Simulation summary

| crystal | case | method | remark | quadrupole coupling C_Q of ¹⁷O [MHz] | field-gradient asymmetry η |
|---|---|---|---|---|---|
| amorphous InGaZnO4 (cooled at 270 K/ps) | O atom (bonded to 1 In, 1 Ga and 1 Zn; 2.72 Å from the defect) at interstitial H (charge -1; as a hydroxyl; nearest metals Zn at 2.3 Å, In at 2.5 Å, In at 2.6 Å, In at 2.7 Å and In at 2.9 Å) | DFT-r2SCAN | such values missed their lab check; a learned potential made the glass; metals trap two of the electrons, and in HSE06 such forms are almost never as stable as charge +1 | 4.13 | 0.23 |